First-principles data

| Crystal | Space group | System | Method | Remark | Result | experiment |
|---|---|---|---|---|---|---|
| MgCN2 | R-3m | +2% uniaxial strain along [0001] | DFT (r2SCAN) | - | volume 10.9 Å³ per atom | - |
| Ta4TiHf3Ge4 | I4mm | - | AM05 | - | density of states within about 0.4 eV of the Fermi level 0.448 states/eV per atom | - |
| Nb3TaP2N2 | Cm | - | r²SCAN+rVV10 | - | volume 13.4 Å³ per atom | - |
| CoCaNaH6 | F-43m | - | DFT (LDA) | - | static dielectric constant 9.1 | - |
| Ga2MgSiP4 | I-42m | - | DD-r²SCANH | - | computed band gap 2.34 eV | - |
| Zn2AuBaSi | I4mm | - | hybrid DFT (HSE06) | - | density of states within about 0.2 eV of the Fermi level 0.314 states/eV per atom | - |
| Hf3S2Se2Te2 | P3m1 | -1.5% biaxial strain in the (0001) plane | r²SCAN+D3(BJ) | - | density of states within about 0.2 eV of the Fermi level 0.198 states/eV per atom; energy relative to the unstrained cell 4.943 meV/atom; mean in-plane stress, positive in tension -2.027 GPa | - |
| ordered Sn0.4Si0.1Ge0.5 | R3m | - | DFT (r2SCAN) | - | density of states within about 0.2 eV of the Fermi level 0.066 states/eV per atom | - |
| PdPtSi | P4/nmm | - | hybrid DFT (HSE06) | - | density of states within about 0.2 eV of the Fermi level 0.091 states/eV per atom | - |
| chalcopyrite AgAlS2 | I-42d | - | DD-r²SCANH | - | computed band gap 3.75 eV | band gap = 3.13 eV (chalcopyrite) |
| Al6PAs5 | C222 | -1.5% biaxial strain in the (001) plane | DFT (PBEsol) | - | energy relative to the unstrained cell 3.663 meV/atom; mean in-plane stress, positive in tension -1.735 GPa | - |
| cubic perovskite calcium stannate | - | - | DFT (LDA) | - | computed smallest direct gap 3.019 eV | - |
| Al3InSc2As6 | Pm | - | DFT (PBEsol) | - | density of states within about 0.4 eV of the Fermi level 0.308 states/eV per atom | - |
| rubidium hexachlorotellurate | I4/m | - | r²SCAN+D3(BJ)-ATM | doubtful: it includes the strain energy of another functional's geometry | formation energy -1.54 eV per atom | Rb2TeCl6 (Fm-3m): formation enthalpy = -1237 kJ/mol (single crystal, 298 K) |
| SnCuNiPd | I-4m2 | - | SevenNet-0 (machine-learned potential) | without LO-TO splitting | highest zone-center phonon 187 cm⁻¹ | - |
| PtMoTa2 | Fm-3m | - | DFT (r2SCAN) | - | lowest optical phonon at the zone centre (negative if imaginary) 113.9 cm⁻¹ | - |
| NiTiGe half-Heusler | - | - | DFT (LDA) | - | hole mass (harmonic mean over directions) 0.884 m_e; shear modulus (Hill average) 96.20 GPa; Young's modulus (Hill average) 243.8 GPa; elastic constant C11 286.7 GPa; elastic constant C12 118.7 GPa | - |
| ordered Sn0.4Ge0.6 | Imm2 | - | DFT (PBEsol) | - | formation energy 0.05 eV per atom | - |
| BiNa7O6 | R3 | - | DFT (PBEsol) | - | lowest optical phonon at the zone centre (negative if imaginary) 79.32 cm⁻¹; mean electronic relative permittivity 3.600; long-wavelength refractive index (mean over directions) 1.897 | - |
| TlSr | Pm-3m | - | PET-OMAD-S (machine-learned potential) | - | shear modulus (Hill average) 10.96 GPa; Young's modulus (Hill average) 28.96 GPa; elastic constant C11 31.26 GPa; elastic constant C12 24.80 GPa; elastic constant C44 23.24 GPa; Poisson's ratio (Hill average) 0.321 | - |
| Zr6Ta3Ir2Rh | Cmmm | +1.5% biaxial strain in the (100) plane | DFT (PBEsol) | - | longest distance from Ta to its first shell of neighbours 3.461 Å; strain normal to the (100) plane -1.476 % | - |
| ordered Hg0.5Zn0.5Se | Cm | at 1 GPa | DFT (PBEsol) | - | volume 24.9 Å³ per atom | - |
| Au2SbAsS4 | P1 | -2% biaxial strain in the (010) plane | PBEsol+D3(BJ) | - | computed smallest direct gap 1.472 eV | - |
| Ag3ScMgCa | I4/mmm | - | GAM | - | formation energy -0.08 eV per atom | - |